rhombohedral LaRh<sub>2</sub>CoGa<sub>4</sub> (No. 166), (11-20) facet, slab thickness = 10.4 Å
functional: WC
work function φ: 3.90 eV

tetragonal In<sub>8</sub>Se (No. 139), (110) facet, slab thickness = 16.0 Å
functional: vdW-DF3-opt2
work function φ: 3.91 eV

TaRu3Al2 (P4/mmm), (110) surface, 6.5 Å film
functional: DFT-HSE06
work function φ: 4.73 eV

Au2Zn2In (P4/mbm), (100) surface, 3.9 Å film
functional: DFT-PBEsol
work function φ: 4.39 eV

tetragonal FePt<sub>2</sub> (No. 141), (001) facet, slab thickness = 11.5 Å
functional: DFT-r2SCAN
work function φ: 5.17 eV

hexagonal CaLaPd<sub>4</sub>Ge<sub>2</sub> (No. 187), (11-20) facet, slab thickness = 10.9 Å
functional: DFT-PBEsol
work function φ: 3.76 eV

lacunar spinel Ti<sub>4</sub>GaS<sub>8</sub>, (001) facet, slab thickness = 9.8 Å
functional: DFT (LDA)
work function φ: 5.15 eV

monoclinic CaY<sub>3</sub>Bi<sub>4</sub> (No. 13), (110) facet, slab thickness = 11.2 Å
functional: DFT-r2SCAN
work function φ: 4.43 eV